First-principles data

3C-SiC, Ru dopant on a C site, neutral, 1e20 defects/cm³; r2SCAN + T-matrix and Boltzmann transport (remark: this method missed its lab check); defect contribution to the mean phonon scattering rate at 2 THz 1.8 ns⁻¹; defect contribution to the mean phonon scattering rate at 3 THz 160 ns⁻¹; defect contribution to the mean phonon scattering rate at 4 THz 96 ns⁻¹; defect contribution to the mean phonon scattering rate at 6 THz 40 ns⁻¹; defect contribution to the mean phonon scattering rate at 8 THz 130 ns⁻¹; defect contribution to the mean phonon scattering rate at 12 THz 120 ns⁻¹